First-principles data

When V5Se4 [I4/m, No. 87] (spin-restricted) is calculated with DFT-r2SCAN, the theoretical density is 6.20 g/cm³, the cohesive energy of the solid is 4.45 eV per atom and the density of states at the Fermi energy is 0.452 per eV per atom.